{"formula": "HFeS2", "sg": "Cmcm", "xc": "LDA (VWN)", "remark": "doubtful", "electronic DOS in a window of about ±0.2 eV centered on the Fermi energy [states/eV per atom]": 0.734}
{"formula": "TiVO4", "sg": "Cmmm", "case": "+1% uniaxial strain along [001], other dimensions held", "xc": "PBE", "electronic DOS in a window of about ±0.2 eV centered on the Fermi energy [states/eV per atom]": 0.497, "spin polarisation in the vicinity of the Fermi level [%]": 99.95, "largest single-site spin moment (m_max) [μB]": 1.096}
{"formula": "In3AgSn", "sg": "Cm", "xc": "SCAN", "electronic DOS in a window of about ±0.2 eV centered on the Fermi energy [states/eV per atom]": 0.385}
{"formula": "Ti3Pt", "sg": "Pm-3n", "case": "+3% uniaxial strain along [111]", "xc": "rev-vdW-DF2", "electronic DOS in a window of about ±0.2 eV centered on the Fermi energy [states/eV per atom]": 1.223}
{"formula": "VGe2As", "case": "free-standing 2D crystal, +0.5% biaxial strain in its plane", "xc": "PBEsol", "electronic DOS in a window of about ±0.2 eV centered on the Fermi energy [states/eV per atom]": 0.414, "E_strained − E_unstrained [meV per atom]": 0.199, "average in-plane stress σ_2D (+ tensile, − compressive) [N/m]": 0.295}
{"formula": "SnMoSe4", "sg": "P3m1", "case": "on the lattice of SnMoS4", "xc": "LDA", "remark": "doubtful", "electronic DOS in a window of about ±0.2 eV centered on the Fermi energy [states/eV per atom]": 0.230}
{"formula": "LuIn3", "sg": "Pm-3m", "xc": "r²SCAN", "remark": "doubtful", "electronic DOS in a window of about ±0.2 eV centered on the Fermi energy [states/eV per atom]": 0.389}
{"formula": "Ba2TiPbO6", "sg": "P4/mmm", "xc": "PBEsol", "remark": "doubtful", "electronic DOS in a window of about ±0.2 eV centered on the Fermi energy [states/eV per atom]": 0.035}
{"formula": "ZrTi3TaN5", "sg": "I4mm", "xc": "PBE", "electronic DOS in a window of about ±0.2 eV centered on the Fermi energy [states/eV per atom]": 0.404}
{"formula": "ordered Ta0.5Nb0.5N", "sg": "P4/mmm", "xc": "TPSS", "electronic DOS in a window of about ±0.2 eV centered on the Fermi energy [states/eV per atom]": 0.388, "Fermi-surface average of v_F [10⁵ m/s]": 8.811}
{"formula": "KNi2Se2", "sg": "I4/mmm", "case": "+2% biaxial strain in the (001) plane", "xc": "WC", "electronic DOS in a window of about ±0.2 eV centered on the Fermi energy [states/eV per atom]": 1.063}
{"formula": "HfZr2MoN4", "sg": "Pmm2", "xc": "PBEsol", "electronic DOS in a window of about ±0.2 eV centered on the Fermi energy [states/eV per atom]": 0.382}
{"formula": "Ag2NiSn", "sg": "Pmmn", "xc": "PBE", "electronic DOS in a window of about ±0.2 eV centered on the Fermi energy [states/eV per atom]": 0.482}
{"formula": "Rh3Si2", "sg": "P-3m1", "case": "+2% biaxial strain in the (0001) plane, other dimensions held", "xc": "r²SCAN", "electronic DOS in a window of about ±0.2 eV centered on the Fermi energy [states/eV per atom]": 0.239, "E_strained − E_unstrained [meV per atom]": 17.48, "mean in-plane stress (negative in compression) [GPa]": 9.638}
{"formula": "Li4CaHgSn2", "sg": "R-3m", "xc": "PBEsol", "electronic DOS in a window of about ±0.2 eV centered on the Fermi energy [states/eV per atom]": 0.355}
{"formula": "MoSnS2Te2", "case": "free-standing 2D crystal", "xc": "r2SCAN+rVV10", "electronic DOS in a window of about ±0.2 eV centered on the Fermi energy [states/eV per atom]": 0.393}
{"formula": "TiMoC", "sg": "I-4m2", "case": "+1% biaxial strain in the (001) plane, other dimensions held", "xc": "PBE", "electronic DOS in a window of about ±0.2 eV centered on the Fermi energy [states/eV per atom]": 0.581, "E_strained − E_unstrained [meV per atom]": 3.995, "mean in-plane stress (negative in compression) [GPa]": 5.067}
{"formula": "HfVO4", "sg": "R-3m", "xc": "WC", "electronic DOS in a window of about ±0.2 eV centered on the Fermi energy [states/eV per atom]": 0.482, "spin polarisation in the vicinity of the Fermi level [%]": 100, "largest single-site spin moment (m_max) [μB]": 1.083}
{"formula": "MoNbCN", "sg": "R3m", "case": "at 3 GPa", "xc": "PBE", "electronic DOS in a window of about ±0.2 eV centered on the Fermi energy [states/eV per atom]": 0.385, "Fermi-surface average of v_F [10⁵ m/s]": 5.284}
{"formula": "Pd4GePb", "sg": "P-6m2", "xc": "PBE+rVV10L", "electronic DOS in a window of about ±0.2 eV centered on the Fermi energy [states/eV per atom]": 0.511}
{"formula": "Cs2PbClF6", "sg": "Fm-3m", "xc": "TPSS", "electronic DOS in a window of about ±0.2 eV centered on the Fermi energy [states/eV per atom]": 0.933}
{"formula": "NiAgCu2In2", "sg": "P-6m2", "case": "at 1.5 GPa", "xc": "rVV10", "electronic DOS in a window of about ±0.2 eV centered on the Fermi energy [states/eV per atom]": 0.321}
{"formula": "β′-AgZn", "sg": "Pm-3m", "xc": "revPBE", "electronic DOS in a window of about ±0.2 eV centered on the Fermi energy [states/eV per atom]": 0.250, "Fermi-surface average of v_F [10⁵ m/s]": 14.11}
{"formula": "TaWO4", "sg": "Cmmm", "xc": "PBE", "electronic DOS in a window of about ±0.2 eV centered on the Fermi energy [states/eV per atom]": 0.450}
{"formula": "Ta2NbPC2", "sg": "Pm", "xc": "vdW-DF-cx", "electronic DOS in a window of about ±0.2 eV centered on the Fermi energy [states/eV per atom]": 0.578}
{"formula": "ZrNbCN", "sg": "P4/mmm", "case": "-1% uniaxial strain along [001]", "xc": "r²SCAN", "electronic DOS in a window of about ±0.2 eV centered on the Fermi energy [states/eV per atom]": 0.355, "Fermi-surface average of v_F [10⁵ m/s]": 8.068, "E_strained − E_unstrained [meV per atom]": 2.549, "axial stress under uniaxial loading (tensile positive) [GPa]": -6.741}
{"formula": "Hf2TaC3", "sg": "I4/mmm", "xc": "PBEsol", "electronic DOS in a window of about ±0.2 eV centered on the Fermi energy [states/eV per atom]": 0.219}
{"formula": "TiSe2", "sg": "P-3m1", "case": "on the lattice of HfSe2", "xc": "LDA (VWN)", "remark": "doubtful", "electronic DOS in a window of about ±0.2 eV centered on the Fermi energy [states/eV per atom]": 0.299}
{"formula": "Al4O4TeSe", "sg": "Cmmm", "xc": "PBE", "electronic DOS in a window of about ±0.2 eV centered on the Fermi energy [states/eV per atom]": 0.130}
{"formula": "CoRuAl2", "sg": "P4/mmm", "case": "-3% uniaxial strain along [001]", "xc": "PBEsol", "electronic DOS in a window of about ±0.2 eV centered on the Fermi energy [states/eV per atom]": 0.615, "Fermi-surface average of v_F [10⁵ m/s]": 3.579, "E_strained − E_unstrained [meV per atom]": 9.595, "axial stress under uniaxial loading (tensile positive) [GPa]": -8.452}
{"formula": "La3HgN", "sg": "Pm-3m", "case": "at 1 GPa", "xc": "PBE", "electronic DOS in a window of about ±0.2 eV centered on the Fermi energy [states/eV per atom]": 0.852}
{"formula": "α-Ti", "sg": "P63/mmc", "case": "at 2 GPa", "xc": "AM05", "electronic DOS in a window of about ±0.2 eV centered on the Fermi energy [states/eV per atom]": 1.089, "Fermi-surface average of v_F [10⁵ m/s]": 2.717}